Calculated properties

At the optB88-vdW//rev-vdW-DF2 level, the reaction AlCl* + H* → Al* + HCl* on Al/Cu-terminated η2-CuAl(001) (axes b < c < a) (remark: this method puts whole depositions too far uphill) shows a surface reaction energy ΔE, each adsorbate in its own cell of 1.66 eV. At the RPBE level, S diffusing along the (10-13)[1-210] STGB of hcp Ru (remark: the same calculation in r2SCAN missed its lab check) shows a diffusion barrier of the S_RuV_Ru pair along [1-210] of 1.53 eV, a diffusion barrier of the S_RuV_Ru pair along [30-3-2] of 3.07 eV, an energy barrier for S interstitial or interstitialcy migration along [1-210] of 1.83 eV and an energy barrier for S interstitial or interstitialcy migration along [30-3-2] of 3.18 eV. According to harmonic transition-state theory on RPBE//rev-vdW-DF2, the reaction Al(EtCp)* → Al* + (EtCp)* on Al-terminated Ni2Al3(10-11) (remark: DFT didn't follow the whole path) has a log10 of the forward rate coefficient in s⁻¹ at 200 °C of -0.5, a log10 of the forward rate coefficient in s⁻¹ at 300 °C of 1.6, a log10 of the forward rate coefficient in s⁻¹ at 400 °C of 3.0, a log10 of the backward rate constant in site⁻¹ s⁻¹ at 300 °C and unit coverages of 0.6 and a log10 of the probability of reaction per surface impingement from the gas at 300 °C of -5.3. At the rev-vdW-DF2 level, an ordered monolayer of the carboxylic acid C13H26O2 (R-COOH → RCOO* + H*, R = dodecyl, H* on a surface anion) on bare (001) surface of the monoclinic polymorph of ZrO2 (remark: not checked against measurements; the surface may rebuild to a lower form; a small difference, which magnifies errors; at one density or more, includes a rearrangement of the surface) shows an incremental reaction energy per added molecule (2.48 → 3.73 nm⁻², negative if exothermic) of -3.1 eV. At the binary-encounter-Bethe (BEB) theory on G0W0 levels//ωB97X-D3(BJ) level, gaseous SiMe2Br2 (name: dibromodimethylsilane) (remark: not checked against measurements) shows an electron collisional ionisation rate coefficient in a Maxwellian plasma with kT_e = 2 eV of 4.5e-16 m³/s, an electron collisional ionisation rate coefficient in a Maxwellian plasma with kT_e = 3 eV of 4e-15 m³/s, an electron collisional ionisation rate coefficient in a Maxwellian plasma with kT_e = 5 eV of 2.7e-14 m³/s and an electron collisional ionisation rate coefficient in a Maxwellian plasma with kT_e = 10 eV of 1.4e-13 m³/s. At the r²SCAN+rVV10 level, wurtzite ZnS with Ca on 25% of the cation sites (stress-free, one quasi-random Zn36Ca12S48 cell) (remark: not checked against measurements) shows a static dielectric constant perpendicular to c at fixed strain of 8.99, an ε∥(0) for E ∥ c at fixed strain of 10.31, an ε∞ (E ⊥ c) of 5.05 and an ε∞,∥ of 5.14. According to r2SCAN, ZrO2:Nd (Pca2₁, 6.25% cation-site substitution, 1.56% of O sites vacant for charge balance) (in-plane lattice fixed to the polar phase's (001) plane at 0% biaxial strain, most stable orientation of this phase, one Zr30Nd2O63 special quasirandom structure) (remark: not checked against measurements) has a shortest cell edge in the pseudocubic setting of 5.096 Å, an intermediate pseudocubic lattice parameter of 5.137 Å and a long-axis lattice parameter of the pseudocubic cell of 5.311 Å. According to HSE06 on r²SCAN+rVV10 geometries, Mg+Ti co-substituted Al0.75Sc0.25N in the zinc blende structure (cation site fractions: Mg 8.33%, Ti 8.33%) (zero pressure, one Al28Sc12Ti4Mg4N48 SQS) (remark: this method missed its lab check) has a theoretical E_gap (counting any defect levels) of 3.17 eV. According to HSE06, Pb replacing Al in ordered AlSb0.75As0.25 (P-43m) (atomically ordered alloy) (remark: spin-orbit coupling matters here, and is left out; this method missed its lab check) has a (+/0) CTL above the VBM of 1.01 eV, a (+/0) CTL below the CBM of 0.42 eV, a (0/−) CTL above the VBM of 1.30 eV and a (0/−) CTL below the CBM of 0.13 eV. According to HSE06, an O interstitial in ordered Hf0.5Zr0.5O2 (Pc) (N↑ − N↓ equivalent to 1 μB at q = +1 and 0 μB at q = 0) (remark: one charge is never the lowest (negative U); the host also self-traps holes; such energies were too low in their lab check) has a vertical photoionisation energy for hole release from charge state +1 of 2.15 eV. At the RPBE on r²SCAN geometries level, dissolved Re in tantalum(III) nitride (P-6m2) (chemical-potential range limited by precipitation of the pure elements or by vacancies forming spontaneously, without other compounds as competing phases) (remark: not checked against measurements) shows an equilibrium Ea for interstitial diffusion from the ground-state site, Ta-rich of 10.95 eV and an equilibrium Ea for interstitial diffusion from the ground-state site, N-rich of 12.84 eV. According to DD-PBE0 on HSE06 geometries, a Be–Ti defect pair (Be_{Si}–Ti_{Si}) in 4H-carborundum (4H polytype, charge 0, spin 1, on the hexagonal site of Si and the quasi-cubic site of Si, about Cs symmetry, nucleus: C with 3 Si at 1.86 to 1.87 Å and 1 Be at 2.05 Å, with the most spin, mean of 2 alike) has an isotropic ¹³C hyperfine coupling constant of 24.7 MHz, a dipolar part of the ¹³C hyperfine interaction, (A∥ − A_iso)/2 of 18.3 MHz and a net unpaired spin inside the atomic Voronoi polyhedron of 0.405 electrons. At the optB88-vdW on rev-vdW-DF2 geometries level, an ordered monolayer of the sulfonic acid C6H6O3S (R-SO3H → RSO3* + ½ H2, R = phenyl) on bare Co(0001) (3.81 molecules per nm², 2 per cell) (remark: not checked against measurements) shows a monolayer formation energy per molecule from the uncoated substrate and the vapor (negative values favorable) of -1.85 eV. According to LAK on r²SCAN geometries, InGaZnO4:Lu (R3m) at a doping concentration of 7.7×10²⁰ cm⁻³ (6.25% of Ga replaced) (periodically doped crystal, Ga and Zn segregated by layer, neutral dopants, cell held at the pristine r2SCAN size and shape, no spin-orbit interaction) (remark: not checked against measurements) has an electron–dopant scattering potential (rms matrix element × cell volume) for states 0.60 Å⁻¹ apart and 1.09 eV from the band edge of 39 eV Å³. According to PBEsol + Kubo-Greenwood, randomly placed Zr atoms on Al sites in nickel monoaluminide (Pm-3m) (12% of Al sites, equivalent to 6.1 per 100 total lattice sites, no thermal vibrations, isotropic average) has an electrical resistivity in the T → 0 limit of 49.4 μΩ-cm and a residual resistivity per unit defect concentration of 8.1 μΩ cm per % of sites. According to HSE06, a Si atom (bonded to 1 O at 1.64 Å and 3 Si at 2.35 to 2.38 Å; bonded to the added O; 1.1 Å into the Si from the interface) at an N dangling bond (backed by two Si) with O in place of the N (charge 0; 0.1 Å into the amorphous SiO2 from the interface) in a stack of model of the nitrided Si(110)–SiO2 interface (remark: one small model of the interface) has a ground-state intrinsic atomic orbital charge q_IAO of Si of 0.50 e. At the PBE0-D3(BJ)//ωB97X-D3(BJ) level, the metathesis reaction NbF5 + In(CH3)3 → Nb(CH3)F4 + In(CH3)2F in the gas phase (remark: not checked against measurements) shows a relative enthalpy ΔH of the singlet TS in step 2 of 2 at 298 K (separated reactants as zero) of -40.7 kJ/mol. At the PBEsol on r²SCAN+rVV10 geometries level, a ferroelectric o-phase (Pca21) ZrO2 (001) layer between two grounded Ti-terminated TiN (111) contacts (8 cation planes thick, rock-salt TiN strained to fit the film, abrupt single-domain model, polarization counted from cubic fluorite, with 1/2 O added and 1/2 H added for each outermost cation at its top interface) (remark: not checked against measurements; a band edge is near the Fermi level in r2SCAN+rVV10, so carriers may spill into the film; electrons in the film probably pin an interface's barrier; such voltages were far off in lab checks, mostly with the wrong sign) shows a (φn^top − φn^bottom)/e at zero displacement field of 0.19 V. According to r²SCAN with semicore states, a Ga atom (bonded to 5 O at 1.88 to 2.08 Å) in amorphous InGaO_x (In/Ga = 1/5) (quenched sample no. 7, free of defects) (remark: such values missed their lab check; a learned potential made the glass) has a nuclear quadrupole coupling constant C_Q of ⁷¹Ga of -9.8 MHz. According to HSE06, Tc on Ga's site in beta-Ga2O3 (C2/m) (charge +3, spin 1/2, on the Ga site with 4 O at a mean 1.84 Å, about Cs symmetry, nucleus: O with 1 Tc at 1.75 Å and 1 Ga at 2.18 Å, 1.75 Å from the atom with the most spin) has a Fermi contact hyperfine coupling a_iso of ¹⁷O of -3.06 MHz, an electron–nuclear dipolar coupling constant T for ¹⁷O (A∥ = A_iso + 2T) of -12.4 MHz, a ¹⁷O NQCC of 3.39 MHz, an electric field gradient asymmetry parameter of 0.84, a net unpaired spin inside the atomic Voronoi polyhedron of 0.048 electrons and a PAW-sphere s spin population of the atom of 0.001 electrons. According to HSE06, F on O's site next to Sc on Mg's site in MgO (Fm-3m) (in its lowest form at each charge) (remark: the pair may not be bound; not checked against measurements) has a hydrostatic strain-induced shift in formation energy for charge state q = +2 at ΔV/V = -1.5%, with EF at the valence band maximum of 132 meV, a hydrostatic strain-induced shift in formation energy for charge state q = +2 at ΔV/V = +1.5%, with EF at the valence band maximum of -128 meV, a strain-induced change in formation energy of the defect in charge state +2 with the Fermi level at the valence band maximum, most favourable orientation, (001) biaxial strain of -2% of 346 meV, a strain-induced change in formation energy of the defect in charge state +2 with the Fermi level at the valence band maximum, most favourable orientation, (001) biaxial strain of +2% of -176 meV, a formation enthalpy change of the defect in charge state +2 with uniaxial loading along [110] to -1% strain, preferred orientation, Fermi energy at the valence-band edge of 121 meV and a formation enthalpy change of the defect in charge state +2 with uniaxial loading along [110] to +1% strain, preferred orientation, Fermi energy at the valence-band edge of 34 meV. According to r2SCAN, interstitial H next to interstitial O in monoclinic HfO2 (P21/c) (net spin 1 μB at charge -2 and 0 μB at charge -3, in a metastable form at charge -3) (remark: one charge is never the lowest (negative U); the pair isn't bound at some charges; such values missed their lab check) has a lattice relaxation energy in charge state -2, starting from the relaxed structure of charge state -3 of 2.27 eV. According to r²SCAN on HSE06 geometries, an Y–H defect pair (Y_{Hf}–H_{i}) in hafnon (hafnium(IV) silicate) (defect charge -1, electron spin 1/2, point symmetry ~C1) (remark: this charge is never the stable one) has a total hydrogen spin population of 0.58 electrons, a total hafnium spin population of 0.03 electrons, a total oxygen spin population of 0.40 electrons, a total silicon spin population of 0.00 electrons and a total yttrium spin population of 0.00 electrons. At the r²SCAN+rVV10 level, the band of the rock of NH2 bonded to Si (2 modes per cell) at the reacting site after the step N-H* + Si(nPr)Cl3 → N-Si(nPr)Cl2* + HCl on (0001)-oriented β-Si3N4 with 6.0 NH2 and 6.0 NH surface species per nm² (1.5 nm² surface cell) (remark: such values missed their lab check in r2SCAN+rVV10; the product may have lower forms) shows an intensity-weighted mean harmonic frequency of 884 cm-1 and a harmonic frequency ω of the deuterated analog (D for H) of 703 cm-1. According to rev-vdW-DF2, the reaction chd* → cyclo[CH2CHCHCHCHCH]* + H* on Ir(100) (chd: 1,3-cyclohexadiene) (remark: this method missed its lab check) has a reaction barrier measured from the adsorbed reactant of 0.12 eV and an apparent activation energy relative to the gas-phase reactant of -2.86 eV. At the HSE06 level, Ge on Al's site next to S on N's site in wurtzite AlN (P63mc) (charge -1, spin 1/2, about Cs symmetry) shows a total aluminum spin population of 0.23 electrons, a total germanium spin population of 0.41 electrons, a total nitrogen spin population of 0.23 electrons and a total sulfur spin population of 0.13 electrons. According to HISS, N replacing O in cubic scandium sesquioxide (N↑ − N↓ equivalent to 1 μB at q = +2 and 0 μB at q = +1) (remark: such values missed their lab check) has a lattice relaxation energy in charge state +2, starting from the relaxed structure of charge state +1 of 1.44 eV, a S (q = +2, from the q = +1 geometry) of 23, a ħΩ (charge +2, +2/+1 configuration coordinate) of 60 meV, a lattice relaxation energy in charge state +1, starting from the relaxed structure of charge state +2 of 1.39 eV, a S (q = +1, from the q = +2 geometry) of 23 and a ħΩ (charge +1, +2/+1 configuration coordinate) of 55 meV. At the ωB97M-V/SMD//B3LYP-D4 level, the aqueous cleavage of the Hf-O bond of Hf(OH)3-OAl(OH)2(H2O) (a cluster model of doped or mixed HfO2) by HF with H3O⁺ (3 further explicit waters, etchant at 1 mol/L, its parts already together, a path on which the metal first binds the new group) (remark: this method missed its lab check; the metal has fewer neighbors than in many solids, so may react far more easily than its film; the metal may hold too few waters; ωB97M-V's barriers on metals are below measured ones; forms with a further bridge, which can be much lower, were left out) shows a maximum Gibbs energy rise from the reactants or any minimum to a later transition state at 25 °C of 46.1 kJ/mol and a log10 of the per-bond transition state theory rate in s⁻¹ at 25 °C with 1 M preformed etchant complex of 4.7. According to PW6B95-D3(BJ)//ωB97X-D3(BJ), the gas-phase abstraction Pt(CH3)2(cod) + Br → Pt(cyclo[CH2CH2CHCHCH2CHCHCH])(CH3)2 + HBr (cod: 1,5-cyclooctadiene) (remark: the same calculation in ωB97M-V missed its lab check on transition metals' reaction enthalpies) has an enthalpy of reaction at 298 K of 1.7 kJ/mol. According to r²SCAN ΔSCF, a P–Sb defect pair (P_{Ge}–Sb_{Si}) in zinc blende Si0.5Ge0.5 (F-43m) (an ordered alloy, charge 0, atom: Sb with 3 Ge at 2.61 to 2.62 Å and 1 P at 3.24 Å, part of the defect) (remark: such values missed their lab check, which had only other elements; one k-point can split like atoms by about 0.3 eV) has a Sb 3d XPS chemical shift vs. Sb on the Si site (q = +1) of -1.04 eV, a Sb 3d initial-state CLS vs. Sb_Si (q = +1) of -1.06 eV and a final-state contribution to the Sb 3d core-level shift relative to Sb on the Si site in charge state +1 of 0.02 eV. At the r²SCAN with half a core hole level, an O atom (neighbours Ga at 1.84 Å (which has 4 O), Ga at 1.92 Å (5 O), Ga at 1.97 Å (5 O)) in amorphous GaZnO_x (Ga/Zn = 5/1) (defect-free, quenched sample 3, rearranged to a lower-energy structure, broadened by 1 eV, energy axis aligned to the experimental ZnO peak) (remark: such values missed their lab check; a learned potential made the glass) shows a photon energy at which the O K-edge absorption cross section first reaches 0.25 Mb of 533.02 eV, a spectral centroid Ec of the oxygen K-edge absorption in the range 528 to 548 eV of 539.29 eV and a position of the only O K-edge absorption peak of 535.6 eV. At the HSE06 + transition-state theory with r²SCAN prefactors level, H_i in a-SnO2 (N = 156 atoms, sample 6) (remark: a learned potential made the glass; the activation energy is too high, to judge by measurements on In-Ga-Zn oxides) shows an activation energy for defect diffusion (charge +1, 100–400 °C) of 1.31 eV and a log10 of the pre-exponential factor of the diffusion coefficient in cm²/s, q = +1, from 100 to 400 °C of -1.8.